Computed values

Formula & Space group & System & Functional & Remark & Result \\
\hline
monoclinic Ga₂O₃ & - & (V_Ga + N_O) complex, mean bond lengths 1.84 Å to the 4 O neighbours of the Ga site and 1.87 Å to the 3 Ga neighbours of the O site, net magnetization 2 μB at charge 0 and 1 μB at charge -1 & r²SCAN & one charge is never the lowest (negative U); such energies were too low in their lab check & vertical excitation energy from the defect level to the CBM, initial charge state -1 2.37 eV \\
monoclinic HfO2 & P21/c & Y on Hf's site next to interstitial H, net spin 0 μB at charge 0 and 1 μB at charge -1 & HSE06 & one charge is never the lowest (negative U); such energies were too low in their lab check & vertical excitation energy from the defect level to the CBM, initial charge state -1 1.14 eV \\
bixbyite In2O3 & Ia-3 & N on O's site next to a vacancy of In, on the In site with 6 O neighbours at a mean 2.19 Å, net spin 1 μB at charge +1 and 2 μB at charge 0, in a metastable form at charge +1 & HSE06 & one charge is never the lowest (negative U); such energies were too low in their lab check & vertical excitation energy from the defect level to the CBM, initial charge state 0 2.14 eV \\
bixbyite Y₂O₃ & - & point defect Si_Y, yttrium site having 6 oxygen neighbours, mean distance 2.28 Å, excess of spin-up over spin-down worth 0 μB at charge -1 and 1 μB at charge -2, charge -2 relaxed to a metastable form & DD-r2SCAN & it has rearranged away from the named sites; such values missed their lab check & vertical excitation energy from the defect level to the CBM, initial charge state -2 1.82 eV \\
tetragonal rutile SnO₂ & - & point defect Hg_Sn, total magnetic moment 1 μB for q = -1 and 0 μB for q = -2 & r²SCAN & such energies were too low in their lab check & vertical excitation energy from the defect level to the CBM, initial charge state -2 0.85 eV; photon energy of vertical emission on hole capture at charge -2, if radiative 0.93 eV \\
hexagonal La₂O₃ & P3̄m1, trigonal & point defect Ti_La, μ_tot(q = 0) = 1 μB, μ_tot(q = -1) = 0 μB, q = 0 in a metastable atomic configuration & HSE06 & the spin is unsure; a lower electronic state was found; such energies were too low in their lab check & vertical excitation energy from the defect level to the CBM, initial charge state -1 1.84 eV \\
sapphire (Al₂O₃) & - & point defect F_O, total magnetic moment 1 μB for q = 0 and 0 μB for q = -1 & DD-r2SCAN & one charge is never the lowest (negative U); it has rearranged away from the named sites; such values missed their lab check & vertical excitation energy from the defect level to the CBM, initial charge state -1 4.67 eV; photon energy of vertical emission on hole capture at charge -1, if radiative 5.48 eV \\
ordered Hf₀.₅Zr₀.₅O₂ & Pc, monoclinic & point defect Y_Zr, total magnetic moment 1 μB for q = 0 and 0 μB for q = -1 & r²SCAN & the same atoms are lower as another defect; the host also self-traps holes; such energies were too low in their lab check & vertical absorption energy for exciting a valence band electron to the defect at charge 0 0.90 eV \\
beta-Si₃N₄ & - & (Hᵢ + V_N) complex, N site type: 3 × Si at mean 1.74 Å, spin polarization 0 μB at q = -2 and 1 μB at q = -3 & r²SCAN & such energies were too low in their lab check & vertical excitation energy from the defect level to the CBM, initial charge state -3 1.14 eV; photon energy of vertical emission on hole capture at charge -3, if radiative 3.84 eV \\
AlN & - & (V_N + Ge_Al) complex, total magnetic moment 0 μB for q = -2 and 1 μB for q = -3 & r²SCAN & such energies were too low in their lab check & vertical excitation energy from the defect level to the CBM, initial charge state -3 1.51 eV; photon energy of vertical emission on hole capture at charge -3, if radiative 3.39 eV \\